Calculated properties

* NbMo4Si [Amm2], +2% [001] uniaxial strain: HSE06 (remark: without LO-TO splitting) maximum zone-center phonon frequency (no LO-TO splitting) 328 cm^-1
* RbNaZnO2 [C2/c], same cell size and shape as KNaZnO2: PBEsol (remark: without LO-TO splitting) maximum zone-center phonon frequency (no LO-TO splitting) 523 cm^-1
* Cu2Al3 [P-3m1], -1% [11-20] uniaxial strain: EAM (force field) (remark: without LO-TO splitting) maximum zone-center phonon frequency (no LO-TO splitting) 412 cm^-1
* ScInN2 [P3m1]: PBEsol (remark: without LO-TO splitting) maximum zone-center phonon frequency (no LO-TO splitting) 560 cm^-1